Calculated properties

We ran r²SCAN on ScCrO3 [R3c] and found that its shear modulus is 98 GPa and its Young's modulus is 253 GPa.
We ran r²SCAN on SrRhCu [Imma] and found that its shear modulus is 33 GPa and its Young's modulus is 89 GPa.
When enargite (Cu<sub>3</sub>AsS<sub>4</sub>) is calculated with r²SCAN, the shear modulus is 37 GPa and the Young's modulus is 96 GPa. Measurements on Cu3AsS4 (phase not stated) find a shear modulus of 47.5 GPa (298 K, ultrasound) and a Young's modulus of 132 GPa (298 K).
We ran r²SCAN on Mn<sub>6</sub>Ga<sub>2</sub>N [P4/mmm] and found that its shear modulus is 60 GPa and its Young's modulus is 146 GPa.
When TiO(SO<sub>4</sub>) (titanium oxysulfate) [C2/c] is calculated with r²SCAN, the shear modulus is 48 GPa and the Young's modulus is 117 GPa.
We ran r2SCAN+rVV10 on Na4Al3Si3O12(OH) [R3c] and found that its shear modulus is 28 GPa and its Young's modulus is 73 GPa.
We ran r2SCAN+rVV10 on Ag<sub>8</sub>RuSb<sub>7</sub>S<sub>8</sub> [P1] and found that its shear modulus is 10 GPa and its Young's modulus is 27 GPa.
When Ti4GeN3 [P63/mmc] is calculated with r2SCAN+rVV10, the shear modulus is 144 GPa and the Young's modulus is 358 GPa.
When Y<sub>8</sub>Ni<sub>3</sub>SnF<sub>32</sub> [C2/m] is calculated with r2SCAN+U, the shear modulus is 28 GPa and the Young's modulus is 73 GPa.
When L10 PdAg [P4/mmm] is calculated with r²SCAN, the shear modulus is 44 GPa and the Young's modulus is 118 GPa.
When Na<sub>2</sub>Nb<sub>4</sub>O<sub>11</sub> [Cc] is calculated with r²SCAN, the shear modulus is 54 GPa and the Young's modulus is 143 GPa.
When LiZnGe [P-6m2] is calculated with r2SCAN+rVV10, the shear modulus is 40 GPa and the Young's modulus is 98 GPa.
When Ta5Ga2C3 [R-3m] is calculated with r²SCAN, the shear modulus is 142 GPa and the Young's modulus is 354 GPa.
We ran r²SCAN on Ag<sub>5</sub>GeO<sub>4</sub> [P2<sub>1</sub>/c] and found that its shear modulus is 23 GPa and its Young's modulus is 64 GPa.
We ran r²SCAN on Be<sub>7</sub>NiAl<sub>8</sub>Si<sub>8</sub>N<sub>24</sub> [P1] and found that its shear modulus is 135 GPa and its Young's modulus is 336 GPa.
When Ga<sub>27</sub>As<sub>26</sub>N [P1] is calculated with r²SCAN, the shear modulus is 49 GPa and the Young's modulus is 120 GPa.
We ran r²SCAN on SrPbLa8Si6O26 [P3] and found that its shear modulus is 55 GPa and its Young's modulus is 144 GPa.
We ran PBEsol on Nb<sub>36</sub>CrSi<sub>23</sub> [Pmm2] and found that its shear modulus is 120 GPa and its Young's modulus is 302 GPa.
When Nb<sub>10</sub>C<sub>7</sub> [C2/m] is calculated with LDA, the shear modulus is 149 GPa and the Young's modulus is 374 GPa.
When Sr2MgAg2 [P4/mbm] is calculated with r²SCAN, the shear modulus is 13 GPa and the Young's modulus is 34 GPa.
When CrSO<sub>4</sub>·3H<sub>2</sub>O [Cc] is calculated with r2SCAN+U, the shear modulus is 17 GPa and the Young's modulus is 46 GPa.
We ran r²SCAN on GdPtZn<sub>2</sub> [Cmcm] and found that its shear modulus is 28 GPa and its Young's modulus is 75 GPa.
We ran r²SCAN on Sc<sub>2</sub>Mg<sub>2</sub>Zr [I4/mmm] and found that its shear modulus is 36 GPa and its Young's modulus is 89 GPa.
When In<sub>2</sub>Ga<sub>3</sub>As<sub>3</sub>S<sub>3</sub> [Pmm2] is calculated with r2SCAN+rVV10, the shear modulus is 23 GPa and the Young's modulus is 58 GPa.
We ran r²SCAN on Dy<sub>4</sub>As<sub>3</sub>S [I4/mmm] and found that its shear modulus is 62 GPa and its Young's modulus is 151 GPa.
We ran r2SCAN+rVV10 on CuSbP2Te6 [R-3] and found that its shear modulus is 13 GPa and its Young's modulus is 32 GPa.
We ran r²SCAN on Hf<sub>2</sub>Ni [C2/m] and found that its shear modulus is 39 GPa and its Young's modulus is 106 GPa.
When La<sub>5</sub>Si<sub>2</sub>Bi<sub>2</sub> [Cmce] is calculated with r2SCAN+rVV10, the shear modulus is 22 GPa and the Young's modulus is 58 GPa.
We ran r²SCAN on GdNi<sub>2</sub>Zn<sub>3</sub> [P6/mmm] and found that its shear modulus is 51 GPa and its Young's modulus is 134 GPa.
When InSn<sub>6</sub>Te<sub>8</sub> [R-3] is calculated with r2SCAN+rVV10, the shear modulus is 10 GPa and the Young's modulus is 25 GPa.
We ran r²SCAN on ZrMnSi<sub>2</sub> [Immm] and found that its shear modulus is 111 GPa and its Young's modulus is 262 GPa.
We ran r2SCAN+rVV10 on NiAl<sub>2</sub>S<sub>4</sub> [P-3m1] and found that its shear modulus is 26 GPa and its Young's modulus is 65 GPa.